Simulation summary

the reaction HCOOH* → COOH* + H* on Mo(110) precovered with 10.7 CO per nm², 1.12 nm² cell
functional: RPBE//rev-vdW-DF2
remark: not checked against measurements
reaction energy (each species adsorbed separately): 0.13 eV

OOH adsorbed on Ru(0001) with a precoverage of 9.8 CO nm⁻², slab area 1.02 × 10⁻¹⁴ cm² per cell
functional: rev-vdW-DF2
remark: an adsorbed state may be short-lived
shortest bond from adsorbate O to surface Ru: 2.12 Å
O-O bond length within the adsorbate: 1.47 Å
O-H bond length within the adsorbate: 0.99 Å

H_i in a-In-Ge-O (In:Ge = 5:1), mean of the samples
functional: HISS
remark: a learned potential made the glass; the activation energy is too high, to judge by measurements on In-Ga-Zn oxides
long-range migration barrier from the deepest site (charge +1): 1.27 eV

α-cristobalite SiO2(101) with 4.9 single silanols per nm², band of the Si-O stretch of O bonded to Hf and Si (mixed with the bend of OH bonded to Hf and Si; one mode per cell) at the reacting site after the step O-HfCl3* + Me2NNH2 → O-HfCl2(NHNMe2)* + HCl (earlier: HfCl4 binds at O-H and loses Cl as HCl), 1.6 nm² cell
functional: rev-vdW-DF2
remark: such values missed their lab check in r2SCAN+rVV10; the product may have lower forms
harmonic wavenumber: 1024 cm-1

AlN, complex formed by a N vacancy and Al-site Zr, charge -1, spin 1/2, about Cs symmetry, nucleus: Al with 3 N at 1.92 to 1.95 Å, 2.85 Å from the atom with the most spin, mean of 2 alike
functional: HSE06 hybrid DFT
remark: the isotropic part lacks core polarization
principal ²⁷Al hyperfine value (smallest in size): 183 MHz
principal ²⁷Al hyperfine value (middle in size): 188 MHz
principal ²⁷Al hyperfine value (largest in size): 228 MHz

bulk BP (F-43m) in which 1.56% of the boron sites are occupied by germanium (impurity density 6.7×10²⁰ cm⁻³), periodic charge-neutral doping, pristine r2SCAN lattice constants
functional: r2SCAN meta-GGA
remark: the same calculation in HSE06 missed its lab check
change from spin-orbit coupling in the optical effective mass (undoped host with as many electrons in rigid bands): 0.0 %

non-crystalline In–Ga–Zn oxide with [In]:[Ga]:[Zn] = 4:1:1, O atom (of those within 4 Å) whose 1s level changes most at interstitial H (charge -1)
functional: r²SCAN ΔSCF
remark: not checked against measurements; a learned potential made the glass; without the cell's charged background, about 0.2 eV higher per unit of positive charge; some sites aren't minima in HSE06; some sites include a lasting rearrangement of the glass; most sites probably have a lower form
core-level O 1s binding-energy shift (relative to its element's mean in the defect-free film, mean over the 3 sites where it's bonded to 3 In): -0.31 eV
core-level O 1s binding-energy shift (relative to its element's mean in the defect-free film, mean over the 4 sites where it's bonded to 4 In): -0.19 eV
core-level O 1s binding-energy shift (relative to its element's mean in the defect-free film, mean over the 3 sites where it's bonded to 1 In and 2 Ga): 0.36 eV

Ga-Zn-O in the amorphous phase (Ga:Zn at. ratio 5:1), Ga atom (bonded to 5 O; to 4 O without the defect; 3.47 Å from the defect) at an O vacancy holding one H (charge -1; as H on metal; the missing O was bonded to 3 Ga; nearest metals Ga at 1.8 Å, Ga at 1.8 Å, Ga at 1.9 Å, Zn at 3.6 Å and Ga at 3.6 Å)
functional: HSE06 on r²SCAN geometries
remark: such values missed their lab check; a learned potential made the glass; metals trap two of the electrons
quadrupole coupling C_Q of ⁷¹Ga: -9.2 MHz